{"formula": "MoNb5Ti2", "sg": "I4/mmm", "xc": "r2SCAN meta-GGA", "states at the Fermi level [per eV per atom]": 1.39}